Simulation summary

Calculations on O interstitial at the C core of the vacancy-type Frank partial in SiC in P6_3mc (4H polytype, b = 1/4[0001], line direction ⟨11-20⟩, fault plane (0001), lowest-energy core found, one defect every 12.3 Å along the line) with r²SCAN (remark: this method missed its lab check in Si; the clean core has a lower form, which was corrected for) yield a defect–dislocation binding energy at midgap EF, q = +1 at the core and q = 0 in the bulk, positive for attraction of 4.24 eV and a dislocation binding energy of the defect with charge 0, positive if attractive of 4.27 eV.
Calculations on Pb on Si's site at the perfect screw dislocation in Si in Fd-3m (Burgers vector 1/2⟨110⟩, line along ⟨110⟩, core structure: glide set, reconstructed with a double period, one defect per 15.4 Å of line) with r²SCAN (remark: this method missed its lab check) yield a dislocation binding energy of the defect with charge 0, positive if attractive of 0.42 eV.
With RPBE on PBEsol geometries, we obtain for In on Ag's site at the 1/2⟨110⟩ edge dislocation in Ag in Fm-3m (Burgers vector 1/2⟨110⟩, line along ⟨112⟩, glide plane (111), one defect per 9.9 Å of line) (remark: the same calculation in r2SCAN missed its lab check) a dislocation binding energy Eb (Eb > 0 means attraction) of 0.11 eV.
Calculations on Mn on Ga's site at the As core of the Lomer edge dislocation in GaAs in F-43m (Burgers vector 1/2⟨110⟩, line along ⟨110⟩, glide plane (001), core structure: 5/7 ring, one defect per 16.0 Å of line) with r²SCAN (remark: this method missed its lab check in Si; includes the potential of a charged line, which depends on the cell; the crystal between the cell's cores is strongly sheared) yield a defect–dislocation binding energy at EF = EV + 0.24 eV, positive for attraction of 1.03 eV and a defect–dislocation binding energy at EF = EV + 0.37 eV, positive for attraction of 1.03 eV.
Calculations on interstitial Li at the Ga core of the 30° Shockley partial in GaP in F-43m (Burgers vector 1/6⟨112⟩, line along ⟨110⟩, glide plane (111), core structure: glide set, with its core atoms paired along the line, one defect per 15.4 Å of line) with dielectric-dependent r2SCAN hybrid on r2SCAN geometries (remark: the same calculation in r2SCAN missed its lab check in Si; includes the potential of a charged line, which depends on the cell) yield a dislocation binding energy of the defect with charge +1, positive if attractive of 0.78 eV.
Calculations on vanadium replacing aluminum at the 60-degree (1/2)⟨110⟩ dislocation in Al in Fm-3m (b = 1/2⟨110⟩, ξ ∥ ⟨110⟩, (111) glide plane, defect repeated periodically every 8.5 Å along the line) with r2SCAN on PBEsol geometries (remark: this method missed its lab check) yield a dislocation binding energy Eb (Eb > 0 means attraction) of 0.02 eV.
Calculations on Be on Al's site at the As core of the 30° Shockley partial in AlAs in F-43m (Burgers vector 1/6⟨112⟩, line along ⟨110⟩, glide plane (111), core structure: glide set, with its core atoms paired along the line, one defect per 16.1 Å of line) with dielectric-dependent r2SCAN hybrid on r2SCAN geometries (remark: the same calculation in r2SCAN missed its lab check in Si; includes the potential of a charged line, which depends on the cell) yield a dislocation binding energy of the defect with charge -1, positive if attractive of 0.32 eV.